First-principles data

ScGe₂SbSeS₄ (space group Cm) by RPA@r²SCAN (remark: doubtful: the cell and its end members may not have kept one structure) => formation energy referenced to the Cm phases of ScGe₂SbSe₅ and ScGe₂SbS₅ 6.548 meV atom⁻¹